DFT results

We ran r2SCAN on BaZr(BO3)2 (R-3) and found that its density is 4.37 g/cm^3, its energy relative to competing phases is -29 meV atom⁻¹ and its cohesion energy is 6.89 eV per atom.
We ran r2SCAN+rVV10 on AlPS<sub>4</sub> (P222) and found that its density is 2.04 g/cm^3, its energy relative to competing phases is 23 meV atom⁻¹ and its cohesion energy is 3.93 eV per atom.
We ran r2SCAN+rVV10 on Ti<sub>2</sub>CoCsO<sub>6</sub> (P-31m) and found that its density is 4.12 g/cm^3, its energy relative to competing phases is 58 meV atom⁻¹ and its cohesion energy is 5.92 eV per atom.
When CaNH (R3m) is calculated with optB86b-vdW, the density is 2.74 g/cm^3 and the energy relative to competing phases is 36 meV atom⁻¹.
When HfAuSn (P63mc) is calculated with r2SCAN, the density is 13.20 g/cm^3, the energy relative to competing phases is 139 meV atom⁻¹, the cohesion energy is 4.66 eV per atom and the electronic DOS g(E<sub>F</sub>) is 0.29 per eV per atom.
When tetragonal TbNi2CuSi6 (P4/nmm, no. 129) is calculated with r2SCAN, the density is 5.71 g/cm^3, the energy relative to competing phases is 77 meV atom⁻¹ and the electronic DOS g(E<sub>F</sub>) is 0.22 per eV per atom.
When GaPd<sub>2</sub>Nb<sub>2</sub> (I4/mmm) is calculated with r2SCAN, the density is 9.84 g/cm^3, the cohesion energy is 5.19 eV per atom and the electronic DOS g(E<sub>F</sub>) is 0.43 per eV per atom.
When KBC<sub>4</sub>N<sub>4</sub> (I4<sub>1</sub>/a) is calculated with r2SCAN+rVV10, the density is 1.55 g/cm^3, the energy relative to competing phases is 424 meV atom⁻¹ and the cohesion energy is 5.75 eV per atom. In experiments on KBC4N4 (I41/a), the density is 1.479 g/cm³ (tetragonal, calculated from X-ray cell).
When NaBiCu2Cl6 (R-3) is calculated with r2SCAN+rVV10, the density is 3.92 g/cm^3, the energy relative to competing phases is 26 meV atom⁻¹ and the cohesion energy is 3.11 eV per atom.
We ran r2SCAN on LiIr4Pt2Cu (P3m1) and found that its density is 18.28 g/cm^3, its energy relative to competing phases is 80 meV atom⁻¹, its cohesion energy is 5.81 eV per atom and its electronic DOS g(E<sub>F</sub>) is 0.77 per eV per atom.
When Al<sub>4</sub>Sr<sub>4</sub>Si<sub>4</sub>H<sub>3</sub> (P3m1) is calculated with PBEsol, the density is 3.26 g/cm^3 and the electronic DOS g(E<sub>F</sub>) is 0.10 per eV per atom.
We ran r2SCAN+rVV10 on ZrCuKTe<sub>3</sub> (Cmcm) and found that its density is 5.53 g/cm^3, its energy relative to competing phases is -42 meV atom⁻¹, its cohesion energy is 4.04 eV per atom and its electronic DOS g(E<sub>F</sub>) is 0.05 per eV per atom.